Compound  Symmetry  Case  Method  Remark  Result
Cu₂ZnSnSeTe₃  No. 8  (010)-oriented surface, 8.5 Å film  hybrid DFT (HSE06)  -  theoretical energy band gap 1.71 eV
MnIr₃  No. 221  -  r²SCAN+SOC  -  net magnetization 0.62 Bohr magnetons per atom
NiAl5  P4/mmm  -  MACE-MPA-0 (machine-learned potential)  -  formation energy -0.21 eV atom⁻¹
Ba2CaAu  R3m  neutral Ba vacancy (12-fold site), 28-atom cell, from the pure elements  DFT (r2SCAN)  -  formation enthalpy 0.93 eV
Pb5Se2Te3  Immm  (100) surface, 4.4 Å film  DFT (LDA)  doubtful: the cells may differ in a second way, such as a distortion that only some of them made, so their differences needn't come from the stated change  theoretical energy band gap 0.94 eV
CsGdS₂  No. 194  neutral Vac(Gd), 32-atom cell  hybrid DFT (HSE06)  -  theoretical E_gap (HOMO-LUMO) 0.000 eV; maximum local spin moment 6.874 μB
Ca2Pt3AlGe4  P-4m2  neutral Ca vacancy, 30-atom cell  hybrid DFT (HSE06)  -  average DOS within approximately ±0.4 eV of the Fermi level 0.377 states/eV per atom
PdHgRh₂O₆  No. 65  F(O) (2-fold site), 1 in 18  DFT (r2SCAN)  -  substitution energy -1.63 eV
MgZn₃S₄  No. 215  As(S), 1 in 16  DFT (r2SCAN)  -  a-axis lattice constant 5.480 Å; average nearest-neighbor distance at the 4-coordinate dopant site 2.472 Å; ΔV/V (per-atom volumes) 1.224 %
GaAl3B2As6  P3m1  -  hybrid DFT (HSE06)  -  theoretical width of the largest electronic gap close to EF 0.904 eV; theoretical E_gap (HOMO-LUMO) 0.904 eV
CsKMg₂SbAs  No. 44  -  DFT (LDA)  doubtful: it includes the strain energy of another functional's geometry  formation energy -0.72 eV atom⁻¹
Mg₄Se₂I₃Br  No. 8  -  r²SCAN+D3(BJ)  -  volume 27.3 A^3/atom